Calculated properties

DFT-HSE06 predicts that In on Ga's site next to Zn on Ga's site in wurtzite GaN [P63mc] (charge 0, spin 1/2, about Cs symmetry, nucleus: Ga with 4 N at 1.94 to 1.96 Å, 1.94 Å from the atom with the most spin) has a ⁶⁹Ga quadrupole coupling constant of 9.39 MHz, an EFG asymmetry parameter η of 0.30, a Voronoi atomic spin population ρ of -0.007 electrons, a PAW-sphere s spin population of the atom of -0.004 electrons, an atomic p spin population ρp (PAW sphere) of -0.008 electrons and a d-projected spin magnetization within the atom's PAW sphere of 0.005 electrons.
DD-PBE0 on HSE06 geometries gives the complex formed by N on the O site and interstitial Li (N(O)–Liᵢ) in monoclinic Ga₂O₃ (charge +1, spin 1/2, on the O site with 3 Ga at a mean 1.87 Å, about C1 symmetry, nucleus: Ga with 5 O at 1.94 to 2.13 Å and 1 N at 1.95 Å, 1.95 Å from the atom with the most spin) a ⁶⁹Ga quadrupole coupling constant of -27.8 MHz and a Voronoi atomic spin population ρ of -0.004 electrons.